Simulation summary

Calculations on a-Al2O3 covered by Cu3Sb with r2SCAN (remark: a learned potential made the glass) yield a work function of the parted electrode of 4.444 eV and a unrelaxed work of separation of 0.360 J/m².
With r2SCAN, we obtain for crystalline TaTiN2 on amorphous Al2O3 with 7 O/nm² between them (remark: a learned potential made the glass) a work function of the parted electrode of 6.188 eV.
With r2SCAN, we obtain for a-HfSiO4 covered by largely disordered Mo3Ca, interfacial oxygen 4.5 nm⁻² (remark: a learned potential made the glass) a work function of the parted electrode of 2.735 eV.
With r2SCAN, we obtain for a-ZrO2 covered by Tc3La (remark: a learned potential made the glass) a work function of the parted electrode of 2.815 eV and a unrelaxed work of separation of 3.071 J/m².
With r2SCAN, we obtain for a-Al2O3 covered by NbTa (remark: a learned potential made the glass) a work function of the parted electrode of 3.794 eV and a unrelaxed work of separation of 3.005 J/m².
With r2SCAN, we obtain for crystalline WZr on amorphous HfO2 (remark: a learned potential made the glass) a work function of the parted electrode of 3.469 eV and a unrelaxed work of separation of 3.143 J/m².
With r2SCAN, we obtain for a-Al2O3 covered by largely disordered Pt3La, interfacial oxygen 4.5 nm⁻² (remark: a learned potential made the glass) a work function of the parted electrode of 3.231 eV.
Calculations on a-HfO2 covered by largely disordered Ti3Pt, interfacial oxygen 4.5 nm⁻² with r2SCAN (remark: a learned potential made the glass) yield a work function of the parted electrode of 3.797 eV.
Calculations on a-ZrO2 covered by crystalline Nb3MoN4 with r2SCAN (remark: a learned potential made the glass) yield a work function of the parted electrode of 3.055 eV and a unrelaxed work of separation of 2.325 J/m².
Calculations on a-HfO2 covered by crystalline Mo3Pt with r2SCAN (remark: a learned potential made the glass) yield a work function of the parted electrode of 4.089 eV and a unrelaxed work of separation of 3.017 J/m².
Calculations on a-Al2O3 covered by crystalline NbTiC2, interfacial oxygen 4.5 nm⁻² with r2SCAN (remark: a learned potential made the glass) yield a work function of the parted electrode of 4.888 eV.
Calculations on a-HfO2 covered by largely disordered Cd3Hf, interfacial oxygen 4.5 nm⁻² with r2SCAN (remark: a learned potential made the glass) yield a work function of the parted electrode of 4.705 eV.
Calculations on a-ZrO2 covered by Sr3Nb with r2SCAN (remark: a learned potential made the glass) yield a work function of the parted electrode of 2.741 eV.
Calculations on a-HfO2 covered by crystalline Ti3MoC4 with r2SCAN (remark: a learned potential made the glass) yield a work function of the parted electrode of 3.813 eV and a unrelaxed work of separation of 1.437 J/m².
With r2SCAN, we obtain for a-Al2O3 covered by crystalline MoTiN2, interfacial oxygen 2 nm⁻² (remark: a learned potential made the glass) a work function of the parted electrode of 4.577 eV and a unrelaxed work of separation of 2.522 J/m².
Calculations on a-Al2O3 covered by Re3Ir with r2SCAN (remark: a learned potential made the glass) yield a work function of the parted electrode of 4.716 eV and a unrelaxed work of separation of 1.739 J/m².
Calculations on a-ZrO2 covered by crystalline Ta3Zr, interfacial oxygen 2 nm⁻² with r2SCAN (remark: a learned potential made the glass) yield a work function of the parted electrode of 4.275 eV and a unrelaxed work of separation of 3.556 J/m².
With r2SCAN, we obtain for Al on amorphous HfO2 (remark: a learned potential made the glass) a work function of the parted electrode of 4.148 eV and a unrelaxed work of separation of 2.014 J/m².
Calculations on Pb3Ta on amorphous Al2O3 with r2SCAN (remark: a learned potential made the glass) yield a work function of the parted electrode of 3.918 eV and a unrelaxed work of separation of 0.271 J/m².
With r2SCAN, we obtain for crystalline CuV on amorphous Al2O3 with 7 O/nm² between them (remark: a learned potential made the glass) a work function of the parted electrode of 4.462 eV and a unrelaxed work of separation of 1.582 J/m².
With r2SCAN, we obtain for a-Al2O3 covered by Ru3Ta (remark: a learned potential made the glass) a work function of the parted electrode of 4.381 eV and a unrelaxed work of separation of 1.889 J/m².
With r2SCAN, we obtain for a-ZrO2 covered by crystalline W3HfN4, interfacial oxygen 2 nm⁻² (remark: a learned potential made the glass) a work function of the parted electrode of 5.327 eV and a unrelaxed work of separation of 4.706 J/m².
Calculations on In3Pd on amorphous ZrO2 with r2SCAN (remark: a learned potential made the glass) yield a work function of the parted electrode of 4.001 eV and a unrelaxed work of separation of 0.469 J/m².
Calculations on a-Al2O3 covered by largely disordered Zn3Pt, interfacial oxygen 2 nm⁻² with r2SCAN (remark: a learned potential made the glass) yield a work function of the parted electrode of 4.846 eV and a unrelaxed work of separation of 2.227 J/m².
Calculations on crystalline Hf3W on amorphous HfO2 with 2 O/nm² between them with r2SCAN (remark: a learned potential made the glass) yield a work function of the parted electrode of 3.566 eV and a unrelaxed work of separation of 3.548 J/m².
Calculations on crystalline MoC on amorphous ZrO2 with 4.5 O/nm² between them with r2SCAN (remark: a learned potential made the glass) yield a work function of the parted electrode of 5.500 eV.
Calculations on largely disordered Be3Ti on amorphous Al2O3 with 7 O/nm² between them with r2SCAN (remark: a learned potential made the glass) yield a work function of the parted electrode of 3.950 eV.
Calculations on a-ZrO2 covered by crystalline HfV, interfacial oxygen 4.5 nm⁻² with r2SCAN (remark: a learned potential made the glass) yield a work function of the parted electrode of 3.728 eV and a unrelaxed work of separation of 3.820 J/m².
Calculations on a-ZrO2 covered by largely disordered LuW, interfacial oxygen 4.5 nm⁻² with r2SCAN (remark: a learned potential made the glass) yield a work function of the parted electrode of 3.348 eV.
Calculations on a-Al2O3 covered by Zn3Sb with r2SCAN (remark: a learned potential made the glass) yield a work function of the parted electrode of 4.244 eV and a unrelaxed work of separation of 0.770 J/m².
Calculations on a-Al2O3 covered by crystalline MoTa, interfacial oxygen 7 nm⁻² with r2SCAN (remark: a learned potential made the glass) yield a work function of the parted electrode of 4.955 eV and a unrelaxed work of separation of 1.495 J/m².
With r2SCAN, we obtain for Mn3Pt on amorphous HfSiO4 (remark: a learned potential made the glass) a work function of the parted electrode of 4.493 eV and a unrelaxed work of separation of 1.162 J/m².